Compound	Space group	Case	Functional	Remark	DD-RSH-CAM ionization potential [eV]	EA (DD-RSH-CAM) [eV]
Pr3NbO4I6 (10-10) surface	#176	-	DD-RSH-CAM, as a correction to r2SCAN+rVV10	4f levels left out	7.10	4.33
chalcopyrite CuBSe2 (110) surface	#122	-	DD-RSH-CAM, as a correction to r2SCAN+rVV10	-	5.58	2.96
Na3InF6	P21/c	(10-2) surface	DD-RSH-CAM, as a correction to r2SCAN+rVV10	about 1.1 eV more on a face of like energy	12.37	0.16
Sr3Al3N5 (10-1) surface	#2	-	DD-RSH-CAM, as a correction to r2SCAN+rVV10	about 0.7 eV more on a face of like energy	3.08	-0.89
BiSb7Te12 (001) surface	#12	-	DD-RSH-CAM, as a correction to r2SCAN+rVV10	-	4.72	4.33
orthorhombic zinc germanium nitride (010) surface	-	-	DD-RSH-CAM, as a correction to r2SCAN	-	7.13	3.42
Bi3AlO6 (110) surface	#36	-	DD-RSH-CAM, as a correction to r2SCAN+rVV10	the crystal distorts in a learned potential	6.47	2.38
Ba2SrTi2O7 (001) surface	#139	-	DD-RSH-CAM, as a correction to r2SCAN+rVV10	-	4.50	-0.09